Calculated properties

When Si7C [Pm] is calculated with MS-B86bl, the calculated band-gap energy is 0.00 eV.

When Pt₂SnSe₆ [C2/m] is calculated with r2SCAN+rVV10, the hole effective mass (harmonic mean over directions) is 0.474 m₀.